When an oxygen-for-nitrogen substitution complexed with an yttrium-for-aluminum substitution in wurtzite aluminum nitride in #186 (charge 0, spin 1/2, about C1 symmetry, nucleus: Al with 4 N at 1.86 to 1.90 Å, 3.09 Å from the atom with the most spin) is calculated with DFT-HSE06 (remark: this charge is never the stable one; the isotropic part lacks core polarization), the isotropic ²⁷Al HFCC is 34.3 MHz and the b(²⁷Al) = (A∥ − A_iso)/2 is 2.14 MHz.